First-principles data

hydroxylated monoclinic HfO2(001), with 7.6 bridging OH per nm², reaction O-H* + GaMe3 → O-GaMe2* + CH4 (first ligand exchange), 1.06 nm² cell by r2SCAN+rVV10 → highest occupied level of the slab (before the step, relative to vacuum) -7.11 eV, lowest unoccupied level of the slab (before the step, relative to vacuum) -2.31 eV, change in the cell's outward dipole (at the transition state, from the surface before the step) 0.12 e Å
OH-terminated SiO₂(101) (α-cristobalite, single silanols, 4.9 OH nm⁻²), etch step (*O)2SiF2 + FNO(g) → (*O)SiF3 + *ONO (FNO breaking the Si-O back bond; once the site has reacted with 1 HF), in-plane cell area of 1.63 nm² by r2SCAN+rVV10 → highest occupied level of the slab (before the step, relative to vacuum) -8.20 eV, lowest unoccupied level of the slab (before the step, relative to vacuum) -1.59 eV, change in the cell's outward dipole (with the products adsorbed, from the surface before the step) 0.32 e Å
dimerized Si(100)-(2×1) slab bearing one OH per dimer along one side of the row and one H per dimer along the other, full inhibitor layer of (dimethylamino)trimethylsilane (bound by SiMe3(NMe2) + H* → SiC3H9* + C2H7N), 1.18 nm² supercell, coverage of 3.4 molecules/nm² by r2SCAN+rVV10 → highest occupied level of the slab (relative to vacuum) -4.52 eV, lowest unoccupied level of the slab (relative to vacuum) -2.99 eV
non-crystalline Si₃N₄ with surface concentrations [NH₂] = 4.3 nm⁻² and [NH] = 4.3 nm⁻², etch step (*N)3SiF + HF(g) + HF(g) → (*N)2SiF2 + *NH + HF(g) (HF breaking the Si-N back bond, with a second HF as the proton's relay), site: Si, initial bonds: F 1.61 Å, N 1.74 Å, N 1.74 Å, N 1.75 Å, bond broken: 1.74 Å, cell area: 1.16 nm² by r2SCAN+rVV10 (remark: its edge-sharing tetrahedra may be unusually reactive; one patch of a glass that a learned potential made; one site of one small amorphous model; the surface is metastable, as it has a lower form) → highest occupied level of the slab (after the step, with any gaseous product gone, relative to vacuum) -4.90 eV, lowest unoccupied level of the slab (after the step, with any gaseous product gone, relative to vacuum) -0.89 eV, change in the cell's outward dipole (after the step, with any gaseous product gone, from the surface before the step) -0.14 e Å
clean p(2×2)-reconstructed Ge(100) surface with asymmetric dimers, supercell area of 1.28 nm² by HSE06-D3(BJ)//r2SCAN+rVV10 → highest occupied level of the slab (relative to vacuum) -5.10 eV, lowest unoccupied level of the slab (relative to vacuum) -4.34 eV